A (010) slab of CsBr$_3$ (space group #62) (film thickness 13.1 Å) was studied in DFT (LDA), where its ionization energy equals 6.26 eV. Within vdW-DF2, a (110) slab of ZnPd$_4$Pt$_4$ (space group #139) (film thickness 11.6 Å) (remark: doubtful: it includes the strain energy of another functional's geometry) is found to have a surface energy of 1.11 J/m². Within DFT-PBEsol, Nb$_4$TaSi$_3$ (space group #140) is found to have a bulk modulus of 208 GPa. Within HISS, a (010) slab of Ta$_3$O$_7$F (space group #65) (film thickness 10.7 Å) (remark: doubtful: it includes the strain energy of another functional's geometry) is found to have a surface energy of 1.34 J/m².